With DFT-r2SCAN, we obtain for the Ta2AlC MAX phase(10-10) surface (#194) a work function of 4.02 eV.
With DFT-r2SCAN, we obtain for the KAu3Cd2(130) surface (#63) a work function of 3.65 eV.
With DFT-r2SCAN, we obtain for the Mn3Zn11(012) surface (#71) a work function of 4.25 eV.
Calculations on the NaAu4Ga2(10-2) surface (#14) with DFT-r2SCAN yield a work function of 3.89 eV.
Calculations on the (10-10) surface of Rb2IrN2 (P-3m1) with DFT-r2SCAN yield a work function of 1.67 eV.
Calculations on the Mg5In3(111) surface (#69) with r2SCAN+rVV10 yield a work function of 3.93 eV.
With DFT-r2SCAN, we obtain for the (301) surface of Nd2Co2In (P4/mbm) a work function of 3.27 eV.
Calculations on the LiCa3Ga3(100) surface (#12) with DFT-r2SCAN yield a work function of 2.90 eV.
Calculations on the Pd20Te7(0001) surface (#148) with r2SCAN+rVV10 yield a work function of 4.70 eV.
Calculations on the Eu2RhH6(111) surface (#225) with DFT-r2SCAN yield a work function of 1.43 eV.
With DFT-r2SCAN, we obtain for the La12Ni6Pb(411) surface (#204) (spin-unpolarized) a work function of 2.71 eV.
With DFT-r2SCAN, we obtain for the (001) surface of Tm5Co2Au (I4/mcm) a work function of 3.46 eV.
Calculations on the (101) surface of Mg2Pd2Ga (C2/c) with DFT-r2SCAN yield a work function of 4.12 eV.
With DFT-r2SCAN, we obtain for the Fe2Pt3Al(101) surface (#123) a work function of 4.62 eV.
Calculations on the NiAs-type scandium monotelluride(20-21) surface with DFT-r2SCAN yield a work function of 3.15 eV.
With r2SCAN+rVV10, we obtain for the (211) surface of La3BiO (Pm-3m) a work function of 3.02 eV.
With DFT-r2SCAN, we obtain for the Mn5Ga6(20-1) surface (#12) a work function of 4.25 eV.
With DFT-r2SCAN, we obtain for the B2 RuGa(211) surface (#221) a work function of 4.61 eV.
Calculations on the Zr4Zn2O(20-3) surface (#12) with DFT-r2SCAN yield a work function of 3.61 eV.
Calculations on the Ti2Ni3P3(001) surface (#62) (spin-unpolarized) with DFT-r2SCAN yield a work function of 4.59 eV.
Calculations on the Ta2Ga(101) surface (#140) with DFT-r2SCAN yield a work function of 4.08 eV.
With r2SCAN+rVV10, we obtain for the (01-1) surface of CuS2Br6 (P-1) a work function of 5.57 eV.
With DFT-r2SCAN, we obtain for the (100) surface of GeMoO4 (I41md) a work function of 5.12 eV.
With r2SCAN+rVV10, we obtain for the (110) surface of BiThTe (P4/nmm) a work function of 3.54 eV.
With r2SCAN+rVV10, we obtain for the SnSiTe3(0001) surface (#162) a work function of 4.91 eV.
Calculations on the (10-13) surface of MnRu3 (P63/mmc) with DFT-r2SCAN yield a work function of 4.39 eV.
With DFT-r2SCAN, we obtain for the (11-23) surface of Zr6ON (P-31c) a work function of 3.29 eV.
With DFT-r2SCAN, we obtain for the Sc4Zn3Ga(01-15) surface (#166) a work function of 3.59 eV.
Calculations on the L12 YbIn3(110) surface with DFT-r2SCAN yield a work function of 3.84 eV.
Calculations on the beta-diniobium nitride(10-11) surface with DFT-r2SCAN yield a work function of 3.38 eV.
Calculations on the Ho5BeS4(001) surface (#87) with DFT-r2SCAN yield a work function of 2.93 eV.
With DFT-r2SCAN, we obtain for the La3Rh4P4(105) surface (#71) a work function of 3.61 eV.